First-principles data

Formula	Symmetry	Case	Method	Remark	Axial ⁹¹Zr hyperfine coupling b (A∥ = a + 2b) [MHz]
ordered Hf0.5Zr0.5O2	Pc	complex formed by an Y atom occupying a Zr lattice site and interstitial H, polar orthorhombic phase, Hf and Zr in alternate (001) planes, charge -1, spin 1/2, about C1 symmetry, nucleus: Zr with 7 O at 2.05 to 2.25 Å, 3.53 Å from the atom with the most spin	PBEsol on HSE06 geometries	hardly checked against measurements for such a metal; this charge is never the stable one; the orbital term is left out, and may be large; the isotropic part lacks core polarization	1.47
monoclinic ZrO2	-	complex formed by a Ta atom occupying a Zr lattice site and an Y atom occupying a Zr lattice site, charge -1, spin 1/2, about C1 symmetry, nucleus: Zr with 7 O at 2.01 to 2.31 Å, 3.93 Å from the atom with the most spin	r2SCAN on HSE06 geometries	hardly checked against measurements for such a metal; the isotropic part lacks core polarization; in a test radical the isotropic part was over 25% off the all-electron value	1.22